Simulation summary

1. Co₅Pt₇ (Cm, No. 8), point defect Fe_Co (site 4 of 5), 1 of 15 replaced: LDA average DOS within approximately ±0.4 eV of the Fermi level 1.191 states/eV per atom, near-EF spin polarization -38.92 %, net spin magnetization integrated over the cell 33.7 μB, maximum spin magnetic moment on a single atom 2.809 μB
2. Pd8Cu2In (C2/m), (100) surface, 13.2 Å film: rev-vdW-DF2 vacuum work function 5.02 eV
3. Cr₃AgO₈ (P1̄, No. 2), vanadium incorporated on the chromium sublattice (6-fold site), 1 of 9 replaced: HSE06 energy of substitution -1.27 eV
4. RbKCaH4 (I4mm), neutral H vacancy (site 3 of 3), 35-atom cell: DSH calculated widest band gap in the vicinity of the Fermi level 3.006 eV, calculated HOMO-LUMO gap 2.790 eV, net spin magnetization integrated over the cell 1 μB, maximum spin magnetic moment on a single atom 0.041 μB
5. VNiGa (P6₃/mmc, No. 194), neutral point defect Ga_Ni, supercell size: 36 atoms: PBEsol average DOS within approximately ±0.4 eV of the Fermi level 1.058 states/eV per atom
6. Zr2Ta3Si4 (P21/c), (010) surface, 6.8 Å film: PBEsol surface formation energy 2.79 J/m²
7. CaLaS₂, thin film exposing the (110) face, ~12 Å thick ({100} of the parent cubic lattice), outermost Ca replaced by Pb: HSEsol average DOS within approximately ±0.2 eV of the Fermi level 0.365 states/eV per atom
8. Ta₂NbSi₂(100) slab (P4/mbm, No. 127), 10.0 Å thick film: LDA average DOS within approximately ±0.2 eV of the Fermi level 0.645 states/eV per atom
9. CaIrIn₂(001) slab (Cmcm, No. 63), 8.0 Å thick film: PET-MAD-S 1.6 (machine-learned potential) surface formation energy 0.97 J/m²
10. Mg₂LaSnGe(100) slab (I4mm, No. 107), 6.6 Å thick film: PBEsol surface formation energy 1.10 J/m²
11. GaAl4As5 (I-4m2), (100) surface, 4.0 Å film: LDA calculated bandgap 1.87 eV
12. ScRhCu₄ (F4̄3m, No. 216), neutral point defect Sc_Cu, supercell size: 24 atoms: PBEsol average DOS within approximately ±0.4 eV of the Fermi level 0.569 states/eV per atom
13. MgCuSi (P31m, No. 157), neutral point defect V_Mg, supercell size: 27 atoms: r²SCAN mean radial displacement of the defect's first coordination shell (positive outward) -0.046 angstrom, largest displacement of a host atom 0.289 angstrom
14. CaPd₂Au₄ (I4/mmm, No. 139): WC average DOS within approximately ±0.4 eV of the Fermi level 0.394 states/eV per atom
15. MgZn₃Se₃Te (R3m, No. 160): HSE06 calculated widest band gap in the vicinity of the Fermi level 1.677 eV, calculated HOMO-LUMO gap 1.677 eV
16. Pb₃CdS₄ (Imm2, No. 44): HSE12+SOC calculated bandgap 1.29 eV
17. TiPt₂S₂Se₄ (P3̄m1, No. 164), neutral point defect Se_S, supercell size: 36 atoms: rMS-RPBEl average DOS within approximately ±0.4 eV of the Fermi level 0.292 states/eV per atom
18. Co₂Rh₃PtNi₂ (Cm, No. 8): r²SCAN mean Co–neighbor distance (12 nearest neighbors) 2.620 angstrom, mean Rh–neighbor distance (12 nearest neighbors) 2.623 angstrom
19. PtNiCu₂ (I4/mmm, No. 139), point defect Fe_Ni, 1 of 8 replaced: PBEsol energy of substitution -0.11 eV
20. AuCuTeSe₃ (P2₁/m, No. 11), point defect Po_Te, 1 of 8 replaced: TM (remark: doubtful: it includes the strain energy of another functional's geometry) energy of substitution 0.25 eV
21. MnAu₃ (Fmmm, No. 69), neutral point defect V_Au (site 2 of 3), supercell size: 32 atoms: PBEsol+DMFT maximum PM-phase persistent d-shell moment 3.991 μB, largest instantaneous d-electron local moment 4.062 μB
22. wurtzite MgS (P63mc), (11-20) surface, 10.1 Å film: TASK electron affinity 0.98 eV
23. KCuS (P6₃/mmc, No. 194), neutral point defect Cu_S, supercell size: 24 atoms: HSE06 (remark: doubtful) net spin magnetization integrated over the cell 0.500 μB, maximum spin magnetic moment on a single atom 0.044 μB
24. Fr₅HF₄(100) slab (I4/m, No. 87), 9.7 Å thick film: r2SCAN+D4+SOC electron affinity 0.46 eV
25. Mn₂Co₄ZnIn (P4/mmm, No. 123): LDA volume 11.5 Å^3/atom
26. Cu₂ZrSSeTe(001) slab (C2/m, No. 12), 7.0 Å thick film: PBEsol surface formation energy 0.42 J/m²
27. TaMo₁₅ (Pm3̄m, No. 221), neutral point defect V_Mo (site 2 of 4), 32-atom supercell, Ta-rich conditions: PET-MAD-S 1.6 (machine-learned potential) E_f 2.88 eV
28. Ag₇Al (I4/mmm, No. 139): r²SCAN heat of formation -0.01 eV/atom
29. Sn3Si5C3Ge5 (Pm), Sb substituting for Ge (site 1 of 5), 1 in 10: PET-MAD-S 1.6 (machine-learned potential) energy of substitution 0.92 eV
30. MgSnIn₄Se₈ (R3m, No. 160), neutral point defect V_In (6-fold site), supercell size: 28 atoms, reference: pure elements: HSE06 (remark: doubtful: it includes the strain energy of another functional's geometry) E_f 1.65 eV
31. VW₂Si₆(001) slab (C222, No. 21), 6.4 Å thick film: optB88-vdW average DOS within approximately ±0.2 eV of the Fermi level 0.632 states/eV per atom
32. Rb₄Hg₂O (C2/m, No. 12): PBEsol (remark: doubtful) average DOS within approximately ±0.2 eV of the Fermi level 0.300 states/eV per atom